Computed values

With r²SCAN, we obtain for HoPdAs in Pnma a band centre from the Fermi level (filled shells, As 4p) of -3.97 eV.
With HSE06, we obtain for Rb2HgF4 in I4/mmm a computed least direct gap of 5.23 eV, a computed band gap with spin-orbit coupling of 3.50 eV and a computed least direct gap with spin-orbit coupling of 5.11 eV.
Calculations on Ni8PtSi4B2 in I-42m with r²SCAN yield an electrons per atom (filled shells, Ni 3d) of 8.9, a band centre from the Fermi level (filled shells, Ni 3d) of -2.68 eV, an electrons per atom (filled shells, Pt 5d) of 9.0, a band centre from the Fermi level (filled shells, Pt 5d) of -4.97 eV, an electrons per atom (filled shells, Si 3p) of 3.0 and a band centre from the Fermi level (filled shells, Si 3p) of -5.10 eV.
With r²SCAN+rVV10, we obtain for TlBr3 in C2/m an elastic constant (C11) of 29.0 GPa, an elastic constant (C12) of 13.4 GPa, an elastic constant (C13) of 5.9 GPa, an elastic constant (C22) of 30.1 GPa, an elastic constant (C23) of 6.5 GPa and an elastic constant (C33) of 22.2 GPa.